Calculated properties

crystal, space group, case, functional, remark, result
GeSe in the amorphous state, -, "reaction Ge-Ge + H2O → Ge-OH + H-Ge of one molecule with one Ge-Ge bond, at one 2.65 Å bond picked for a low transition state, with the attacked Ge bonded to 2 Se and 2 Ge, and the leaving Ge to 2 Se and 2 Ge at angles of 99°, 108° and 140° to the bond", transition-state theory on r²SCAN+rVV10, not checked against measurements; a learned potential made the glass; may be several orders of magnitude too high; the highest of 2 saddles; no tunnelling or back reaction, "log10 of the rate constant in s⁻¹ (once the molecule is beside the bond, 25 °C) -1.1; log10 of the rate per bond in s⁻¹ (in equilibrium with the gas at 1 bar, 25 °C) -10.0"
reaction AlCl* → Al* + Cl* on Al/Rh-terminated RhAl(110) precovered with 4.9 AlCl per nm², -, 1.01 nm² cell, RPBE//rev-vdW-DF2, "the barrier may be too high, as the path starts above the reactants' lowest state", "activation barrier from the adsorbed reactant 1.84 eV; energy of the transition state less that on the clean surface, both relative to the gas 1.06 eV"
"bare Ge(100), with buckled dimers (p(2×2))", -, "C atom (in C2H6N; bonded to 3 H and N; one of 2 alike) of reacted Sn(NMe2)4 (split into C6H18N3Sn (on Ge) and C2H6N (on Ge)), coverage 0.78 per nm²", r²SCAN ΔSCF on r²SCAN+rVV10 geometries, not checked against measurements; other products may be lower, core-level C 1s binding-energy shift (relative to C bonded to 3 H and N in gaseous Sn(NMe2)4) -1.11 eV; initial-state part of the C 1s shift (relative to C bonded to 3 H and N in gaseous Sn(NMe2)4) 0.63 eV; final-state (screening) part of the C 1s shift (relative to C bonded to 3 H and N in gaseous Sn(NMe2)4) -1.74 eV
unmodified WO3(001) in the monoclinic phase, -, "ordered monolayer of C6H6O (R-OH → RO* + H*, R = phenyl, H* on a surface anion), 1.84 molecules per nm², 1 per cell", rev-vdW-DF2, "protons moved, so the layer isn't quite the equation's product", mean number of bonds to the surface 1 per molecule; bond length from the molecule's O to the surface's W 2.34 Å
O dangling bond (backed by one Al and one H) with Cl in place of the O near the interface of amorphous Al2O3 on monolayer WSe2, -, 0.8 Å into the amorphous Al2O3 from interface 2, HSE06+D3(BJ), one site in one model, "net spin moment (charge state 0) 0.00 μB; length of the Cl atom's shortest bond, to Al (charge state 0) 2.182 Å; intrinsic atomic orbital (IAO) charge of the Cl atom (charge state 0) -0.39 e"
"F-adsorbed Si(100) (θ = 13.5 F/nm², clean starting surface: p(2×2), buckled dimers)", -, 1.18 nm² cell, rev-vdW-DF2//r²SCAN+rVV10, "a rebuilt layer, which a real surface needn't reach; r2SCAN+rVV10 missed its lab check on level shifts", shift of the vacuum level from the unmodified surface (against the potential deep in the slab) 1.13 eV
InGaZnO4 (indium gallium zinc oxide), P2/m, "pair made of a Si dopant on a Ga site and antisite Zn on the Ga sublattice, with its cations ordered, net spin 1 μB at charge +1 and 0 μB at charge 0", DFT-r2SCAN, one charge would lose its carrier to a band; from an extrapolated curve; such values missed their lab check, "relaxation energy (charge +1, from the geometry of charge 0) 0.37 eV; Huang Rhys factor (charge +1, from the geometry of charge 0) 7.1"
AlH(CH3)2* + CuCl* → AlH(CH3)2Cl* + Cu* step on the (101) facet of θ-phase CuAl2 with Al/Cu termination, -, -, harmonic transition-state theory on optB88-vdW//rev-vdW-DF2, the same calculation in rev-vdW-DF2 missed its lab check on barriers; further bonds break past the saddle, "log10 of the forward rate constant in s⁻¹ (200 °C, per site at unit coverages) 10.8; log10 of the forward rate constant in s⁻¹ (300 °C, per site at unit coverages) 11.0; log10 of the forward rate constant in s⁻¹ (400 °C, per site at unit coverages) 11.2"
wurtzite GaN, P63mc, "Fe on Ga's site next to O on N's site, charge +1, spin 5/2, about Cs symmetry, nucleus: N with 1 Fe at 1.94 Å and 3 Ga at 1.95 to 1.96 Å, 1.94 Å from the atom with the most spin", r²SCAN on HSE06 geometries, in a test radical the isotropic part was over 25% off the all-electron value, isotropic ¹⁴N hyperfine coupling a 6.30 MHz; axial ¹⁴N hyperfine coupling b (A∥ = a + 2b) 0.99 MHz
gas-phase dissociative ionization e⁻ + Hf(NMe2)3(OSiH3) → Hf(NMe2)2(OSiH3) + NMe2⁺ (rearranged) + 2 e⁻, -, -, r²SCAN-D4//ωB97X-D3(BJ), not checked against measurements, thermochemical threshold energy at 0 K 9.84 eV
α-cristobalite SiO2(101) at a hydroxyl coverage of 4.9 nm⁻² (one OH per silanol Si), -, "reaction Y-O-H* + InMe3 → Y-O-InMe2* + CH4 (next cycle's ligand exchange; following O-H* + YCp3 → O-Y(C5H5)2* + CpH and then O-Y(C5H5)2* + H2O → O-Y(C5H5)(OH)* + CpH and then O-Y(C5H5)(OH)* + H2O → O-Y(OH)2* + CpH; the grafted Y is bonded to three O and one OH of the surface), 1.63 nm² cell", transition-state theory on r²SCAN+rVV10, "this method missed its lab check on barriers; a surface group had already gained or lost an atom, unlike in the equation; the reference surface relaxed to a lower form; the starting fragment isn't quite the equation's", "log10 of the rate of crossing the barrier in s⁻¹ (from the gas at 1 Torr, per free site, 200 °C) 0.9; log10 of the rate of crossing the barrier in s⁻¹ (from the gas at 1 Torr, per free site, 300 °C) 0.7; log10 of the rate of crossing the barrier in s⁻¹ (from the gas at 1 Torr, per free site, 400 °C) 0.5; log10 of the rate constant of crossing the barrier in s⁻¹ (from the adsorbed state, 100 °C) -2.1; log10 of the rate constant of crossing the barrier in s⁻¹ (from the adsorbed state, 200 °C) 1.1; log10 of the rate constant of crossing the barrier in s⁻¹ (from the adsorbed state, 300 °C) 3.2"
the gas-phase ligand exchange Al(CH3)2Cl + BBr3 → Al(CH3)BrCl + BBr2CH3, -, -, CCSD(T)//ωB97X-D3(BJ), "not checked against measurements; its basis overbinds saddles with such heavy atoms, so the barrier is probably too low", "activation enthalpy at 298 K (from separated reactants, singlet path) 11.6 kJ/mol"
In-Ga-O in the amorphous phase (In:Ga at. ratio 1:1), -, O atom (of those within 4 Å) whose 1s level changes most at interstitial H (charge -1), LAK on r²SCAN geometries, such values missed their lab check; a learned potential made the glass; some sites include a lasting rearrangement of the glass; most sites probably have a lower form, size of the quadrupole coupling C_Q of ¹⁷O (mean over the 4 sites where it's bonded to 2 In and 2 Ga) 2.88 MHz; size of the quadrupole coupling C_Q of ¹⁷O (mean over the 5 sites where it's bonded to 3 In and 1 Ga) 2.75 MHz; size of the quadrupole coupling C_Q of ¹⁷O (mean over the 11 sites where it's bonded to 1 In and 2 Ga) 4.69 MHz
anatase titanium(IV) oxide, -, "pair made of a N dopant on an O site and a N dopant on an O site, charge +1, spin 1/2, about Cs symmetry, nucleus: Ti with 4 O at 1.84 to 1.93 Å and 2 N at 1.90 to 2.23 Å, 2.23 Å from the atom with the most spin", PBEsol on HSE06 geometries, "hardly checked against measurements for such a metal; this charge is never the stable one; the orbital term is left out, and may be large", axial ⁴⁷Ti hyperfine coupling b (A∥ = a + 2b) 0.53 MHz
monoclinic hafnium(IV) oxide, P2_1/c, "Cu in an interstitial position, charge +1, no free-carrier scattering, 1e20 defects/cm³, averaged over directions", PBEsol (partly with r²SCAN force constants) + T-matrix and Boltzmann transport, the same calculation in r2SCAN missed its lab check on dopants that give free carriers; the defect's scattering is probably a little low; the host's anharmonic force constants fit less well than usual, lattice thermal conductivity at 300 K (free paths limited by boundaries to 20 nm) 4.87 W/(m K); lattice thermal conductivity at 300 K (free paths limited by boundaries to 100 nm) 7.41 W/(m K); lattice thermal conductivity at 300 K (free paths limited by boundaries to 1000 nm) 10.2 W/(m K)
α-AlF3(01-12) with an added AlF3 monomer, -, "ligand transfer F* + AlCl3 → Cl* + AlFCl2, which hands Cl to the added Al atom (originally bonded to 5 F), 1.92 nm² cell", RPBE//r²SCAN+rVV10, not checked against measurements, "adsorption energy before reaction (negative if bound) -0.96 eV; reaction energy (from the separated reactants to the separated products) 0.09 eV; reaction energy (from the separated reactants to the adsorbed products, before desorption) -0.52 eV; desorption energy of the gaseous product 0.61 eV"
the reaction HfF* + H* → Hf* + HF* on Hf/N-terminated HfN(100), -, -, rev-vdW-DF2, "this method missed its lab check; freeing the products takes more than this barrier; a lower minimum lies just before the saddle; only an estimate, as no saddle converged; a reactant or product has no intact minimum", activation barrier from the separately adsorbed reactants 2.68 eV
α-aluminum(III) oxide, R-3c, "pair made of a La dopant on an Al site and a Zr dopant on an Al site, charge -1, spin 1, about C1 symmetry, nucleus: O with 2 Al at 1.72 to 1.80 Å, 1 Zr at 2.13 Å and 1 La at 2.16 Å, 2.13 Å from the atom with the most spin", DD-PBE0 on HSE06 geometries, -, isotropic ¹⁷O hyperfine coupling a 3.01 MHz; axial ¹⁷O hyperfine coupling b (A∥ = a + 2b) 1.31 MHz; quadrupole coupling eQVzz/h of ¹⁷O 3.14 MHz; net spin on the atom (in its Voronoi cell) 0.080 electrons
"splitting of surface-bound CH2CHCC into surface-bound CHCHCC and one hydrogen adatom on the silicon/titanium-terminated (131) face of C54 TiSi2 (a-axis shortest, c-axis longest)", -, -, harmonic transition-state theory on r²SCAN+rVV10//rev-vdW-DF2, the same calculation in rev-vdW-DF2 missed its lab check on barriers, "log10 of the forward rate constant in s⁻¹ (200 °C) 7.0; log10 of the forward rate constant in s⁻¹ (300 °C) 7.9; log10 of the forward rate constant in s⁻¹ (400 °C) 8.6; log10 of the backward rate constant in s⁻¹ (300 °C, per site at unit coverages) 9.6"
magnesium aluminium oxide spinel, -, "Nb dopant on a Mg site, with the pure elements as reservoirs", DFT-HSE06, a hybrid suits this metal reservoir poorly; not checked against measurements, formation energy with Fermi level at valence band top (charge -2) 20.12 eV
gas-phase ion-pair formation e⁻ + Zr(NMe2) → Zr⁻ + NMe2⁺ (rearranged) + e⁻, -, -, r²SCAN-D4//ωB97X-D3(BJ), not checked against measurements; a ground state's spin is unsure; an atom's spin-orbit lowering may be too small, thermochemical threshold energy at 0 K 8.73 eV
rhenium solute at the Σ9 (114)[1-10] coincidence-site-lattice symmetric tilt boundary in bcc tungsten, -, "substituting for W 1.3 Å from the boundary plane, one solute atom per 0.85 nm²", DFT-r2SCAN, this method missed its lab check, segregation energy from a substitutional site in bulk W (negative if bound) -0.54 eV
GaP (gallium monophosphide), -, "pair made of an O dopant on a P site and H in an interstitial position, charge +2, Cs symmetry, local vibrational mode: the 3rd highest of 4, a bend or wag of H across its bond to O", RPBE at r²SCAN's lattice, -, "harmonic wavenumber (64-site cell, one k-point) 617 cm-1"
bare (100) face of TiN, -, "N atom (bonded to 2 C and Ta; N-C 1.44 to 1.46 Å, N-Ta 2.05 Å) of intact adsorbed Ta(NMe2)5, coverage 0.86 per nm²", PBEsol ΔSCF on r²SCAN+rVV10 geometries, not checked against measurements; the hole is probably overscreened in this small cell, "core-level N 1s binding-energy shift (relative to N bonded to 2 C and Ta in gaseous Ta(NMe2)5, a mean over 5 such atoms, after adding the adsorbate-free surface's work function) -1.40 eV"
a-In–Ga–Zn–O with cation ratio In:Ga:Zn = 2:1:2, -, "In atom (bonded to 5 O; 3.58 Å from the defect) at interstitial H (charge -1; as a hydroxyl; nearest metals Zn at 2.6 Å, Zn at 2.7 Å, In at 2.7 Å, Ga at 3.0 Å and Zn at 3.2 Å)", LAK on r²SCAN geometries, "such values missed their lab check, which had only other elements; a learned potential made the glass; it may ionize in a larger cell; metals trap two of the electrons, and in HSE06 such forms are almost never as stable as charge +1; includes a lasting rearrangement of the glass", quadrupole coupling C_Q of ¹¹⁵In -120 MHz
amorphous Ga-Zn oxide (Ga:Zn = 1:5), -, "O atom (bonded to 1 Ga and 3 Zn; to 1 Ga and 2 Zn without the defect; 3.10 Å from the defect) at an O vacancy (charge 0; the missing O was bonded to 4 Zn; nearest metals Zn at 1.3 Å, Zn at 1.7 Å, Zn at 1.8 Å, Zn at 2.9 Å and Zn at 3.5 Å)", HSE06 on r²SCAN geometries, "such values missed their lab check; a learned potential made the glass; the sign means little, as η is near 1", quadrupole coupling C_Q of ¹⁷O -3.07 MHz
hafnon (hafnium(IV) silicate), -, "pair made of a N dopant on an O site and a N dopant on an O site, charge -1, spin 1/2, about C1 symmetry, nucleus: O with 1 Si at 1.62 Å and 2 Hf at 2.18 to 2.23 Å, 2.85 Å from the atom with the most spin", r²SCAN on HSE06 geometries, this charge is never the stable one; in a test radical the isotropic part was over 25% off the all-electron value, isotropic ¹⁷O hyperfine coupling a -8.12 MHz; axial ¹⁷O hyperfine coupling b (A∥ = a + 2b) -2.76 MHz
R3m γ-InSe with 3.12% Cd_In (Cd concentration 5.3×10²⁰ cm⁻³), -, "bulk layered crystal, periodic array of neutral dopants, site beside 3 Se and 1 In (in its layer's lower half, along z), at the undoped r2SCAN+rVV10 lattice, site symmetry 3m, no spin-orbit coupling", r²SCAN on r²SCAN+rVV10 geometries, "not checked against measurements; another form is close in energy, and other methods may prefer it", Fermi level below the valence band edge (undoped host with as many holes in jellium) 0.311 eV
WSi2 (tungsten silicide), I4/mmm, 0.2 at.% excess W, PBEsol + dilute-defect thermodynamics, the same calculation in r2SCAN missed its lab check on diffusion in compounds; may not be converged with the cell's size, "effective activation energy at 300 °C of diffusion by the Si vacancy, formation plus migration (in the basal plane) 1.38 eV; effective activation energy at 300 °C of diffusion by the W vacancy, formation plus migration (in the basal plane) 10.53 eV; effective activation energy at 300 °C of diffusion by the W antisite-vacancy pair, formation plus migration (in the basal plane) 1.21 eV; effective activation energy at 300 °C of diffusion by the Si interstitial, formation plus migration (in the basal plane) 7.62 eV"
excess helium atom in a-Ti37Al27C36, -, "in one cell, at the highest saddle of the easiest endless path, with nearby atoms Ti 1.82, Al 2.17, Al 2.36 Å away, without zero-point energy", RPBE on rescaled r²SCAN geometries, not checked against measurements; for H in metallic glasses such barriers are mostly above the measured ones; a learned potential made the glass, "activation energy of permeation (per atom, from He gas) 2.92 eV; activation energy of diffusion 1.52 eV"
In-Ga-O in the amorphous phase (In:Ga at. ratio 2:1), -, "In atom (bonded to 5 O; to 6 O without the defect; 2.38 Å from the defect) at an O vacancy holding one H (charge -1; as H on metal; the missing O was bonded to 2 In and 1 Ga; nearest metals Ga at 1.8 Å, In at 2.0 Å, In at 2.4 Å, In at 3.4 Å and In at 3.5 Å)", LAK on r²SCAN geometries, "such values missed their lab check, which had only other elements; a learned potential made the glass; it may ionize in a larger cell; metals trap two of the electrons, and in HSE06 such forms are almost never as stable as charge +1; includes a lasting rearrangement of the glass", quadrupole coupling C_Q of ¹¹⁵In 341 MHz
gaseous ZnMe(dmae), -, name: (2-dimethylaminoethoxo)(methyl)zinc, binary-encounter-Bethe (BEB) theory on G0W0 levels//ωB97X-D3(BJ), this method missed its lab check, peak total electron-impact ionization cross section 21.1 Å²